{"compound": "rhombohedral cesium hexafluorobismuthate (CsBiF6)", "space_group": "R-3", "system": "(14-50) face", "method": "DFT (r2SCAN)", "surface formation energy [J/m2]": 0.12}
{"compound": "monoclinic Hf5Zr3N2", "space_group": "C2/m", "system": "(2 0 -1) face", "method": "DFT (r2SCAN)", "remark": "on (20−1), O next to Hf and Zr, H to Hf", "adsorption energy ΔE_ads of H2O dissociated into neighboring fragments, calculated with r2SCAN [eV]": -3.74}